Calculated properties

formula  space group  functional  result
hexagonal YCdGa intermetallic  No. 186  r²SCAN  bulk modulus K 72 GPa
Cr3BO6  Pnma  r2SCAN+U  theoretical smallest direct band-gap energy E_g,dir 2.71 eV
cubic Cs2GeF6  No. 225  HSE  theoretical band-gap energy 8.86 eV
orthorhombic NaAu2Sn intermetallic  No. 63  r²SCAN  calculated density 10.12 g/cm³; E_hull (compound itself excluded from the hull) 52 meV per atom; cohesive energy of the solid 3.07 eV atom⁻¹; density of states at the Fermi level 0.36 per eV per atom